Calculated properties

| crystal | symmetry | system | method | remark | result |
|---|---|---|---|---|---|
| cubic AsGa | - | W interstitial defect, charge +1, spin 1/2, about C3v symmetry, nucleus: As with 4 Ga at 2.48 to 2.59 Å and 1 W at 2.78 Å, 2.78 Å from the atom with the most spin, mean of 3 alike | PBEsol on HSE06 geometries | the isotropic part lacks core polarization; in a test radical the isotropic part was over 25% off the all-electron value | ⁷⁵As isotropic hyperfine coupling constant a_iso 0.71 MHz; ⁷⁵As anisotropic HFCC (A∥ − A_iso)/2 20.9 MHz |
| 4H-CSi | - | complex formed by a Be-on-Si substitution and a Mg-on-Si substitution, on the hexagonal site of Si and the hexagonal site of Si, net spin 1 μB at charge -1 and 0 μB at charge -2, in a metastable form at charge -2 | DD-r²SCAN | the spin is unsure; such values missed their lab check | structural relaxation energy of the q = -1 state from the atomic positions of the q = -2 state 0.36 eV; HR factor, q = -1, starting at the q = -2 geometry 5.1; accepting-mode phonon energy ħΩ for charge state -1, along the -1/-2 configuration coordinate 61 meV; structural relaxation energy of the q = -2 state from the atomic positions of the q = -1 state 0.43 eV; HR factor, q = -2, starting at the q = -1 geometry 5.7; accepting-mode phonon energy ħΩ for charge state -2, along the -1/-2 configuration coordinate 68 meV |
| hexagonal La2O3(0001) hydroxylated to 10.0 OH groups per nm² | - | band of the O-H stretch of weakly hydrogen-bonded OH bonded to three La (2 modes per cell) at the reacting site after the step O-H* + MoO2Cl2 → O-MoO2Cl* + HCl, 1.2 nm² cell | PBEsol | not checked against measurements; one of several forms of this termination; the product may have lower forms | IR band intensity per simulation cell (electric field along the surface normal) 42 km/mol |
| amorphous In-Ga-Zn-O (In:Ga:Zn = 1:4:1) | - | Ga atom (bonded to 4 O at 1.82 to 1.88 Å) (the lower in coupling of 2 such), defect-free, quenched sample 8 | HSE06 on r²SCAN geometries | such values missed their lab check; a learned potential made the glass | ⁷¹Ga quadrupole coupling constant (C_Q) 11.7 MHz |
| O vacancy with added H near the amorphous La2O3/amorphous SiO2 interface | - | 0.3 Å into the amorphous SiO2 from interface 1 | HSE06 | one site in one model; the passivant doesn't stay bonded at the defect; its depth differs with its charge | net spin moment of the cell at charge +3 0.00 μB; nearest-neighbour distance of the H atom (H–O), q = +3 0.980 Å; partial charge of the hydrogen atom from intrinsic atomic orbitals, charge state +3 0.39 e |
| diamond-cubic Ge | Fd-3m, No. 227 | complex formed by a substitutional Sb atom and a substitutional Si atom, at the measured lattice, charge +1, atom: Sb with 1 Si at 2.58 Å and 3 Ge at 2.63 Å, part of the defect | r2SCAN | - | QTAIM atomic charge of Sb in the ground state -0.09 e |
| SiH2I2 adsorbed on silicon-terminated Mo3Si(110) after deposition of 8.9 at./nm² of silicon | - | 1.35 nm² cell | r²SCAN+rVV10//rev-vdW-DF2 | the same calculation in rev-vdW-DF2 missed its lab check on clean surfaces | surface binding energy of the adsorbate, E_b (negative if bound) -0.64 eV |
| reactant complex of the gas-phase oxidative addition Rh(C2H4)2(acac) + PH3 → RhH(C2H4)2(acac)(PH2) | - | singlet; acac: acetylacetonate | ωB97M-V//ωB97X-D3(BJ) | not checked against measurements | H − H(separated reactants) at 298 K -38.5 kJ mol⁻¹ |
| amorphous gallium zinc oxide with an atomic Ga:Zn ratio of 2:1 | - | Zn atom (bonded to 4 O; 2.88 Å from the defect) at interstitial H (charge -1; as a hydroxyl; nearest metals Zn at 2.3 Å, Ga at 2.4 Å, Zn at 2.9 Å, Ga at 2.9 Å and Ga at 3.1 Å) | LAK on r²SCAN geometries | such values missed their lab check; a learned potential made the glass; metals trap two of the electrons; includes a lasting rearrangement of the glass | C_Q(⁶⁷Zn) -26.1 MHz |
| CMo | P-6m2, No. 187 | Os-on-C substitution | r2SCAN | not checked against measurements | defect formation energy of dissolved Os, carbon chemical potential from diamond, Os from its bulk 7.42 eV |
| monoclinic O2Zr | - | vanadium-on-Zr substitution, charge -2, spin 3/2, about C1 symmetry, nucleus: O with 3 Zr at 2.10 to 2.23 Å and 1 V at 2.26 Å, 2.26 Å from the atom with the most spin | HSE06 | - | ¹⁷O A_iso -1.54 MHz; electron–nuclear dipolar coupling constant T for ¹⁷O (A∥ = A_iso + 2T) 0.58 MHz; eQV_zz/h at the ¹⁷O nucleus 0.42 MHz; asymmetry parameter η 0.39; Voronoi spin population of the atom 0.031 electrons; p-orbital spin population in the atom's PAW sphere 0.004 electrons |
| reaction CoCp2* → Co(Cp)* + (Cp)* on Co/Si-terminated CoSi(100) precovered with 10.2 H per nm² | - | 1.56 nm² cell | harmonic transition-state theory on optB88-vdW//rev-vdW-DF2 | the same calculation in rev-vdW-DF2 missed its lab check on clean surfaces' barriers; a lower path may have been missed; DFT didn't follow the whole path; may be too fast, as any rise to the separated fragments isn't counted | log10 of the reactive sticking probability at 300 °C, assuming no blocking by the layer -6.4 |
| (225) Σ33 symmetric tilt boundary about [1-10] in fcc Cu | - | - | PBEsol + Landauer transport | the same calculation in r2SCAN missed its lab check; may include another fault beside the boundary; may depend on the cell's size | resistance–area product (RA) 0.0869 fΩ m²; average electron reflection coefficient 8.98 % |
| pre-reactive complex for gas-phase ligand exchange between IrH2F4 and SiH4 to form IrH3F3 and SiH3F | - | doublet | PW6B95-D3(BJ)//ωB97X-D3(BJ) | not checked against measurements; a species has a lower, rearranged form; strong spin-orbit coupling is left out | H − H(separated reactants) at 298 K 25.5 kJ mol⁻¹ |
| amorphous gallium zinc oxide with an atomic Ga:Zn ratio of 1:5 | - | Zn atom (with a share of the trapped electrons; neighbours O at 1.99, 2.00 and 2.19 Å; nearest metal Ga at 2.44 Å; 1.75 Å from the defect) at an O vacancy (charge 0; the missing O was bonded to 1 Ga and 3 Zn; nearest metals Ga at 1.6 Å, Zn at 1.7 Å, Zn at 2.6 Å, Zn at 2.8 Å and Ga at 3.2 Å) | LAK on r²SCAN geometries | such values missed their lab check; a learned potential made the glass | C_Q(⁶⁷Zn) 26.2 MHz; electric field gradient asymmetry parameter 0.84 |
| Mn at the Σ13 (431)[-111] symmetric tilt grain boundary in bcc Mo | - | one solute atom per 1.01 nm² | RPBE | only its sign in r2SCAN was checked against measurements | ΔW_sep per solute atom (Rice-Wang), solute at the most stable site of either fracture surface, negative for embrittlement -0.15 eV |
| alpha-quartz SiO2 | P3221 | Tc on Si's site, charge -1, spin 2, about C2 symmetry, nucleus: Si with 4 O at 1.58 to 1.63 Å, 3.19 Å from the atom with the most spin, mean of 2 alike | PBEsol on HSE06 geometries | - | Voronoi spin population of the atom 0.015 electrons |
| Al2O3/Al0.25Ga0.75N(0001) interface | - | O atom (bonded to 3 Al at 1.73 to 1.94 Å; 1.9 Å from the defect's centre; 4.2 Å into the amorphous Al2O3 from the interface at the Ga face (0001) of Al0.25Ga0.75N) at an O vacancy (charge 0; 2.7 Å into the amorphous Al2O3 from the interface at the Ga face (0001) of Al0.25Ga0.75N) in a stack | HSE06 ΔSCF | atoms' shifts narrowly missed their lab check; one small model of the interface; the glass has partly ordered; atoms move off their sites | E_B − ⟨E_B⟩ for O 1s (average taken inside the amorphous Al2O3 without the defect) -0.59 eV |
| AlH(N(CH3)2)2* → AlH(N(CH3)2)* + N(CH3)2* step on RuAl(110) (Al/Ru termination) | - | - | r²SCAN+rVV10//rev-vdW-DF2 | this method puts whole depositions too far uphill; the slab's lower magnetic state isn't used | Δ_rE for separately adsorbed species 0.38 eV |
| aqueous conversion of [Co(C4H5O6)(H2O)4]²⁺ (octahedral, singlet, ligand bound by 1 alcohol OH and 1 carboxyl O, protonated at alcohol O, carboxyl O and coordinated alcohol O) to [Co(C4H5O6)(H2O)5]²⁺ (octahedral, quintet, ligand bound by 1 carboxyl O, protonated at alcohol O and carboxyl O ×2) | - | balanced by liquid water; ligand, in any protonation state: L-tartrate | ωB97M-V/SMD//B3LYP-D4 with no outer waters | not checked against measurements | ΔG° at 25 °C 26.9 kJ mol⁻¹ |
| GaAlSb2 | P-4m2 | vanadium (V, which isn't a vacancy) on Ga's site, an ordered alloy | r²SCAN+rVV10 | - | unpaired-spin count for q = 0 2; unpaired-spin count for q = -1 3; on-site magnetic moment of V in the 0 charge state, integrated over the PAW sphere 2.15 μB; on-site magnetic moment of V in the -1 charge state, integrated over the PAW sphere 2.47 μB |
| anatase TiO2 (I41/amd) doped with Sn on 6.25% of the Ti sites (1.8×10²¹ cm⁻³) | - | periodic array of neutral dopants, at the undoped r2SCAN lattice, no spin-orbit coupling | TASK on r²SCAN geometries | the same calculation in HSE06 missed its lab check | calculated E_g(doped) − E_g(undoped), taken between host-like band edges 0.081 eV |
| amorphous indium zinc oxide with an atomic In:Zn ratio of 5:1 | - | In atom (bonded to 5 O; 2.83 Å from the defect) at interstitial H (charge -1; as a hydroxyl; nearest metals In at 2.6 Å, In at 2.8 Å, In at 2.8 Å, In at 2.8 Å and In at 2.8 Å) | r2SCAN | not checked against measurements; a learned potential made the glass; it may ionize in a larger cell; metals trap two of the electrons, and in HSE06 such forms are almost never as stable as charge +1; includes a lasting rearrangement of the glass; without the cell's charged background, about 0.2 eV higher per unit of positive charge; with the core hole its sign may differ | ΔE_B(In 1s, initial state) with respect to the pristine-film In average -0.08 eV; initial-state ΔBE(In 1s) vs. the same atom without the defect 0.01 eV |
| short-circuited Ir(111)/Hf0.5Zr0.5O2(111)/Ir(111) capacitor with the film in the ferroelectric Pca2_1 phase | - | 6 cation planes thick, ordered alloy, fcc Ir strained to fit the film, abrupt single-domain model, polarization counted from cubic fluorite, with 1/2 O removed and 1/2 N added for each outermost cation at its top interface, polarized away from the top interface | r²SCAN+rVV10 | not checked against measurements | top-interface CBO shift from the stoichiometric-interface value -0.15 eV |
| pristine (110) face of RuO2 | - | ordered monolayer of the thiol C12H26S (R-SH → RS* + H*, R = dodecyl, H* on a surface anion), 2.55 molecules per nm², 1 per cell | BEEF-vdW on rev-vdW-DF2 geometries | this kind of calculation missed its lab check; r2SCAN+rVV10's magnetism here may be an artefact; such changes were mostly too negative; without spin, though the layer may be magnetic | work function difference (coated minus uncoated) -0.77 eV |
| antiferrodistortive O3SrTi | - | Rh-on-Ti substitution, charge 0, spin 1/2, about C1 symmetry | r²SCAN on HSE06 geometries | some of the distortion may be the host's own | total net spin on oxygen atoms 0.40 electrons; total net spin on rhodium atoms 0.60 electrons; total net spin on strontium atoms 0.00 electrons; total net spin on titanium atoms -0.01 electrons |
| amorphous gallium zinc oxide with an atomic Ga:Zn ratio of 1:2 | - | O atom (bonded to 2 Ga and 1 Zn; 3.45 Å from the defect) at interstitial H (charge +1; as a hydroxyl; nearest metals Zn at 2.5 Å, Ga at 2.5 Å, Zn at 2.6 Å, Zn at 2.9 Å and Zn at 3.1 Å) | r2SCAN | such values missed their lab check; a learned potential made the glass | ¹⁷O quadrupole coupling constant (C_Q) 4.97 MHz; electric field gradient asymmetry parameter 0.34 |
| monolayer SnS2 on a polar monolayer of α-In2Se3-type Ga2Se3 | - | 1×1 on 1×1 cells, the polar layer strained to fit, as the polar layer's dipole switches from away from SnS2 to toward it | rev-vdW-DF2 | not checked against measurements; rough, as the gap is nearly or fully closed | change in electrostatic potential discontinuity (vacuum above the slab minus vacuum below it) 1.674 V |
| As-doped InGaZnO4 (R3m, 11.1% of In sites substituted, 1.4×10²¹ cm⁻³) | - | crystal with Ga and Zn in separate layers, periodic array of neutral dopants, at the undoped r2SCAN lattice, second-lowest competing form, site symmetry m | r2SCAN | not checked against measurements | energy relative to the preferred form with site symmetry m 0.04 eV; average distance from As to its nearest neighbors 2.177 Å; shortest nearest-neighbour bond length at the arsenic atom 1.968 Å; longest first-neighbour distance around the arsenic atom 2.402 Å; off-site displacement of the arsenic atom 0.07 Å |
| Zr solute atom in the Σ9 (221)/[1-10] symmetric tilt GB of face-centred cubic Rh | - | one solute atom per 0.87 nm² | PBEsol | only its sign in r2SCAN was checked against measurements | ΔW_sep per solute atom (Rice-Wang), solute at the most stable site of either fracture surface, negative for embrittlement -0.02 eV |
| bond scission in adsorbed SiBr3N(CH3)2 yielding SiBr2N(CH3)2* + Br* on the Si/Ti-terminated (131) plane of the C54 polymorph of TiSi2 (Miller indices for a < b < c) | - | - | optB88-vdW//rev-vdW-DF2 | not checked against measurements; a bond is so stretched that an adsorbate may be little more than its pieces | Δ_rE for separately adsorbed species -2.37 eV |
| zinc-blende AlP | F-43m | interstitial B, charge +1 | r2SCAN | - | on-site spring constant k_min of boron in the most compliant direction 2.5 eV/Å²; on-site IFC of B (intermediate axis) 2.5 eV/Å²; on-site IFC of B (stiffest axis) 41.5 eV/Å² |